HSE run on (001)Ge/GeO₂ structure (model no. 2), Ge atom (bonded to 1 O at 1.83 Å and 3 Ge at 2.46 to 2.64 Å; 2.6 Å from the defect's centre; 0.5 Å into the Ge from the interface) at a Ge dangling bond (backed by two O and one Ge) (charge -1; 1.5 Å into the amorphous GeO2 from the interface) in a stack (remark: one small model of the interface) finished: IAO partial charge on Ge in the ground state = 0.44 e